a-SiO2 with an OH site density of 4.1 sites/nm², reaction O-H* + Ru(tmm)(CO)3 → O-Ru(CO)3(tmm·H)* (Ru(tmm)(CO)3 = tricarbonyl(trimethylenemethane)ruthenium) at a full inhibitor layer of butanoic acid (bound by nPrCOOH + OH* → C4H7O2* + H2O; 3.4 per nm²), surface cell area 1.45 nm² | ωB97M-V//r²SCAN+rVV10 (remark: not checked against measurements; an unconfirmed saddle; one patch of a glass that a learned potential made; the slab has a lower form) | transition-state energy relative to the separated reactants 1.05 eV | energy barrier with respect to the adsorbed state 1.80 eV | inhibitor-induced shift in transition-state energy (inhibited minus uninhibited surface, each at its best site) 0.92 eV
clean (110) facet of W, reaction Mo(PhEt)2 → C16H19Mo* + H* (by C-H scission; Mo(PhEt)2 = bis(ethylbenzene)molybdenum) at a full inhibitor layer of acetylacetone (enol) (bound by Hacac → C5H7O2* + ½ H2; 2.7 per nm²), less one molecule per cell,, surface cell area 1.48 nm² | rev-vdW-DF2//r²SCAN+rVV10 (remark: not checked against measurements) | transition-state energy relative to the separated reactants -0.68 eV | energy barrier with respect to the adsorbed state 0.02 eV | inhibitor-induced shift in transition-state energy (inhibited minus uninhibited surface, each at its best site) 2.56 eV | reaction energy from the separated reactants to the adsorbed products -1.72 eV
a-Al2O3 with an OH site density of 7.2 sites/nm², reaction Si2H6 → SiH2(SiH3)* + H*, surface cell area 1.11 nm² | HSE06-D3(BJ)//r²SCAN+rVV10 (remark: r2SCAN+rVV10 missed its lab check on barriers; a lower path may exist; one patch of a glass that a learned potential made; the saddle may be that of another motion; the slab has a lower form) | transition-state energy relative to the separated reactants 0.68 eV
clean (0001) facet of Ru, reaction HfCp(NMe2)3 → C11H22HfN3* + H* (by C-H scission; HfCp(NMe2)3 = (cyclopentadienyl)tris(dimethylamido)hafnium) at a full inhibitor layer of iodoethane (bound by EtI → C2H4* + I* + ½ H2; 2.5 per nm²), surface cell area 1.57 nm² | optB88-vdW//r²SCAN+rVV10 (remark: not checked against measurements; an unconfirmed saddle) | transition-state energy relative to the separated reactants -0.14 eV | energy barrier with respect to the adsorbed state 0.86 eV | inhibitor-induced shift in transition-state energy (inhibited minus uninhibited surface, each at its best site) 2.04 eV